First-principles data

fluorine–oxygen-vacancy complex in the vicinity of the Si(001)–Si4O5N2 interface, 4.7 Å into the a-Si4O5N2 from interface 1 | HSE06 (remark: one site in one model; one charge is only metastable; its depth differs with its charge; this method missed its lab check) | transition level above valence band of Si (0/-1) 1.52 eV
interstitial H near the Si(111)/SiO2 interface, 0.8 Å into Si, measured from interface 1, 2 Si bonds (q = +1), 1 Si bonds (q = -1) | HSE06 (remark: one site in one model; a metastable level; its depth differs with its charge; this method missed its lab check) | transition level above valence band of Si (0/-1) 0.79 eV | transition level below conduction band of Si (0/-1) 0.33 eV | transition level above valence band of amorphous SiO2 (0/-1) 4.29 eV | transition level below conduction band of amorphous SiO2 (0/-1) 3.18 eV
Al2O3/Si(001) interface with a nearby oxygen vacancy, 6.7 Å into amorphous Al2O3 from interface 2, the lower (001) face of Si against Al2O3, site bonded to 3 Al | HISS (remark: one site in one model; the same calculation in HSE06 missed its lab check) | transition level above valence band of Si (+1/0) 1.19 eV
F-decorated V_O near the interface of HfO2/SiO2/Si(001), model 2, 0.0 Å below the upper SiO2/Si(001) interface (interface 1), in the Si | r2SCAN (remark: one site in one model; the same calculation in HSE06 missed its lab check) | transition level above valence band of Si (+1/-1) 0.56 eV
NH-decorated O vacancy near the interface of HfO2 on an Si(001) substrate, 0.3 Å into the amorphous HfO2 from interface 1, the upper (001) face of silicon against HfO2 | HISS (remark: one site in one model; one charge is only metastable; the passivant doesn't stay bonded at the defect; its rebonding leaves an atom further out short of a bond; the same calculation in HSE06 missed its lab check) | transition level above valence band of Si (0/-1) 2.94 eV
interstitial O near the interfaces of Hf0.5Zr0.5O2 over SiO2 on Si(001), within the amorphous SiO2 layer, 0.9 Å from its boundary with the upper (001) face of Si (interface 1), q = +1: bound to 2 Si, q = -2: bound to 2 Si | HSE06 (remark: one site in one model; a metastable level; its rebonding leaves an atom further out short of a bond; the defect moves or rebonds away from this site; not converged with the cell's size; this method missed its lab check) | transition level above valence band of Si (+1/0) 0.05 eV | transition level below conduction band of Si (+1/0) 1.07 eV | transition level above valence band of amorphous SiO2 (+1/0) 3.95 eV | transition level below conduction band of amorphous SiO2 (+1/0) 3.52 eV | transition level above valence band of amorphous Hf0.5Zr0.5O2 (+1/0) 3.16 eV | transition level below conduction band of amorphous Hf0.5Zr0.5O2 (+1/0) 2.15 eV
near-interface Si vacancy in Si2N2O/Si(001), 9.0 Å into the Si from interface 2, at a site bonded to 4 Si | HSE06 (remark: one site in one model; the defect moves or rebonds away from this site; a broken-symmetry spin state; this method missed its lab check) | transition level above valence band of Si (0/-1) 0.63 eV | transition level below conduction band of Si (0/-1) 0.50 eV | transition level above valence band of amorphous Si2N2O (0/-1) 2.44 eV | transition level below conduction band of amorphous Si2N2O (0/-1) 2.57 eV
V_Si(H)_3 complex in the near-interface region of Si3N4 on Si(001), 3.8 Å from interface 1 on the Si side | r2SCAN (remark: one site in one model; the same calculation in HSE06 missed its lab check) | transition level above valence band of Si (+1/0) 0.09 eV | transition level above valence band of Si (0/-1) 0.65 eV
interstitial O near the interfaces of ZrO2 over SiO2 on Si(001), within the amorphous SiO2 layer, 0.9 Å from its boundary with the upper (001) face of Si (interface 1), q = +1: bound to 2 Si, q = -2: bound to 2 Si | TASK (remark: one site in one model; a metastable level in HSE06; its rebonding leaves an atom further out short of a bond; the defect moves or rebonds away from this site; not converged with the cell's size; the same calculation in HSE06 missed its lab check) | transition level above valence band of Si (0/-1) 0.64 eV